Compound  Symmetry  System  Functional  Remark  Result
bare Ru(0001) surface  -  Mg atom (bonded to 2 C, and to 4 Ru of the surface) of intact adsorbed MgCp2, 0.99 nm⁻² coverage  r2SCAN on r2SCAN+rVV10 geometries  partly dissociated, with a bond stretched by over 18%  Bader effective charge of magnesium in the ground state 1.53 e; QTAIM charge of Mg in the presence of the core hole, including the hole's charge 1.42 e; extra electrons in the adsorbate's Bader volumes with the core hole relative to the ground state (overestimate of charge transfer) 1.11
CuAl<sub>2</sub> (copper dialuminide)  I4/mcm, no. 140  vacancy-mediated migration of Mg, on the Al sublattice, in a pair with one Al vacancy  r2SCAN  -  Bader charge of Mg in the lowest-energy configuration 1.60 e; m_Mg, lowest-energy state 0.0 μ_B; relaxation volume in the lowest-energy state -2.1 Å³; closest Mg-Cu contact in the lowest-energy structure 2.75 Å; closest Mg-Al contact in the lowest-energy structure 2.94 Å
fluorinated MgO(111), with 13.1 bridging F per nm²  -  surface Mg atom (bonded to 3 F and 2 O, and to O of the adsorbate; 0.6 Å below the adsorbate-free surface's top heavy atom; one of 3 alike) beside adsorbed atomic O, coverage 1.09 per nm²  r2SCAN on r2SCAN+rVV10 geometries  a bond of the surface opens  Bader effective charge of magnesium in the ground state 1.69 e; QTAIM charge of Mg in the presence of the core hole, including the hole's charge 2.35 e
additional Mg atom in phosphosilicate glass (PSG) containing one P atom for every eight Si atoms  -  charge state 0, averaged over the lowest-energy site in each cell  r2SCAN  the glass is a bond-switching model  Bader charge on the Mg atom 1.78 e; M<sub>tot</sub> 0 μ_B